Simulation summary

Crystal & Space group & System & Theory & Remark & Result & experiment \\
\hline
ZrRuSi & Pnma, orthorhombic & -1.2% [001] uniaxial strain & DFT-r2SCAN & - & density of states within about 0.4 eV of the Fermi level 0.425 states/eV per atom; energy relative to the unstrained cell 0.882 meV/atom; uniaxial stress, positive in tension -1.498 GPa & - \\
Zr$_3$Pt$_2$NiSi$_3$ & Imm2, orthorhombic & - & PET-OMat-S (machine-learned potential) & without LO-TO splitting & highest zone-center phonon 329 cm-1 & - \\
LiCuAg$_2$Cl$_4$ & Amm2, orthorhombic & - & DFT-r2SCAN & doubtful: this method may have relaxed the cell to another structure than the given one & energy relative to the I-42m order -1.039 meV/atom & - \\
alpha-As$_2$Te$_3$ & - & +3% [001] uniaxial strain & r²SCAN+D3(BJ) & doubtful & hole mass (harmonic mean over directions) 0.450 m_e & unstrained As2Te3 (C2/m): hole mass 0.5 m_e \\